Calculated properties

Calculations on Sr₂Pt₄ZnSi₃ (P-4m2, tetragonal) with r2SCAN yield an absorption cross section per unit volume of a small sphere in water from 400 to 700 nm of 26 μm²/μm³ and an absorption cross section per unit volume of a small sphere in water from 700 to 1350 nm of 6.4 μm²/μm³.
Calculations on PrCuIn (P-62m, hexagonal) with r2SCAN yield an absorption cross section per unit volume of a small sphere in water from 400 to 700 nm of 14 μm²/μm³ and an absorption cross section per unit volume of a small sphere in water from 700 to 1350 nm of 5.2 μm²/μm³.
Calculations on NbV₂W₃ (C2/m, monoclinic) with r2SCAN yield an absorption cross section per unit volume of a small sphere in water from 400 to 700 nm of 11 μm²/μm³ and an absorption cross section per unit volume of a small sphere in water from 700 to 1350 nm of 4.4 μm²/μm³.
Calculations on SrCuSn₂ (Cmcm, orthorhombic) with r2SCAN yield an absorption cross section per unit volume of a small sphere in water from 400 to 700 nm of 17 μm²/μm³ and an absorption cross section per unit volume of a small sphere in water from 700 to 1350 nm of 7.3 μm²/μm³.